DFT results

Sr₂IrH₅ (I4mm, no. 107) was studied in DFT (PBEsol), where its volume equals 13.5 Å³/atom. Within MS-B86bl, BaCaSnBi (Pmmm, no. 47) is found to have a volume of 34.2 Å³/atom.